## Cd3ZnS2Se2 (Cmm2), point defect As_Se, site fraction 1/8
PET-OMat-S (machine-learned potential) results
substitution energy: 1.74 eV

## Ti2Ga5 (100) (P4/mbm), thickness t = 18.1 Å
PET-OMat-S (machine-learned potential) results
specific surface energy: 1.40 J/m²